Computed values

With DFT (PBEsol), we obtain for SiGeO$_{4}$ in I4$_{1}$md, no. 109 ([001] axis strained uniaxially by +1%) a minimum optical phonon frequency ω$_{min}$ at the Γ point (imaginary modes negative) of 186.2 1/cm.
With DFT-LDA, we obtain for CsPbSnF5 in Fmmm a minimum optical phonon frequency ω$_{min}$ at the Γ point (imaginary modes negative) of -75.93 1/cm.
With MACE-MPA-0 (machine-learned potential), we obtain for NbLu$_{2}$LaO$_{7}$ in Cmcm, no. 63 a minimum optical phonon frequency ω$_{min}$ at the Γ point (imaginary modes negative) of -89.17 1/cm.
With PET-OMAD-S (machine-learned potential), we obtain for Ti$_{3}$CN$_{2}$ in P$\bar{3}$m1, no. 164 a minimum optical phonon frequency ω$_{min}$ at the Γ point (imaginary modes negative) of 190.0 1/cm.
With MACE-MPA-0 (machine-learned potential), we obtain for Al$_{3}$Cr in Pm$\bar{3}$m, no. 221 a minimum optical phonon frequency ω$_{min}$ at the Γ point (imaginary modes negative) of 174.2 1/cm.
Calculations on GaIn$_{2}$P$_{3}$ in I$\bar{4}$m2, no. 119 with DFT-LDA yield a minimum optical phonon frequency ω$_{min}$ at the Γ point (imaginary modes negative) of 63.34 1/cm.
With rigid-ion Morse (force field), we obtain for TiSiO$_{4}$ (titanium orthosilicate) in Cc, no. 9 a minimum optical phonon frequency ω$_{min}$ at the Γ point (imaginary modes negative) of 33.67 1/cm.
Calculations on GeBi$_{2}$Te$_{4}$ in R$\bar{3}$m, no. 166 (biaxially strained by -2% in the (0001) plane) with GFN1-xTB (tight binding) yield a minimum optical phonon frequency ω$_{min}$ at the Γ point (imaginary modes negative) of -142.2 1/cm.
Calculations on cubic fluorite tin(IV) oxide with DFT-LDA yield a minimum optical phonon frequency ω$_{min}$ at the Γ point (imaginary modes negative) of 324.1 1/cm.
Calculations on Co$_{6}$WTa in P$\bar{6}$m2, no. 187 with PET-OMat-S (machine-learned potential) yield a minimum optical phonon frequency ω$_{min}$ at the Γ point (imaginary modes negative) of 98.95 1/cm.
With r2SCAN meta-GGA, we obtain for SnSi$_{3}$ in R$\bar{3}$m, no. 166 a minimum optical phonon frequency ω$_{min}$ at the Γ point (imaginary modes negative) of 13.82 1/cm.
With DFT (PBE), we obtain for LiCsH$_{4}$SO$_{5}$ in Cm, no. 8 a minimum optical phonon frequency ω$_{min}$ at the Γ point (imaginary modes negative) of 42.44 1/cm, a direction-averaged optical dielectric constant of 2.421 and a directionally averaged long-wavelength refractive index of 1.556.
With rev-vdW-DF2, we obtain for 2H-tungsten(IV) selenide a minimum optical phonon frequency ω$_{min}$ at the Γ point (imaginary modes negative) of 21.88 1/cm.
Calculations on Sn$_{2}$Cu$_{2}$Ag$_{3}$Pd in Pm, no. 6 with PET-OMat-S (machine-learned potential) yield a minimum optical phonon frequency ω$_{min}$ at the Γ point (imaginary modes negative) of 53.09 1/cm.
Calculations on Hf$_{2}$ZrSSe$_{5}$ in P3m1, no. 156 ([0001] axis strained uniaxially by +0.5%) with r2SCAN+rVV10 yield a minimum optical phonon frequency ω$_{min}$ at the Γ point (imaginary modes negative) of 17.60 1/cm.
With r2SCAN meta-GGA, we obtain for IrO2 in P42/mnm a minimum optical phonon frequency ω$_{min}$ at the Γ point (imaginary modes negative) of 179.6 1/cm.